First-principles data

Hf3Pd in P4/mmm, #123 by GGA-PBEsol => lowest Γ-point phonon frequency excluding acoustic modes (imaginary reported as negative) 94.06 cm⁻¹, basal-plane ρe-ph at room temperature 35.04 uOhm cm, phonon-limited resistivity along the c axis at room temperature 37.82 uOhm cm, e-ph coupling constant 0.523, mean free path of electrons at room temperature 3.714 nm
Ga3AlN3Sb in Cm by HSE06 hybrid DFT (remark: doubtful) => calculated Eg (direct) 0.589 eV
Hf3Ir2TaTi6 in R3m, #160 by vdW-DF3-opt2 => formation enthalpy -0.4 eV/atom
ordered Ba0.75Ca0.25Se in P4/mmm, #123, uniaxially strained by -3% along [110] by PET-OMat-S (machine-learned potential) => E_strained − E_unstrained 8.886 meV/atom, σ_uniaxial (tensile > 0) -2.878 GPa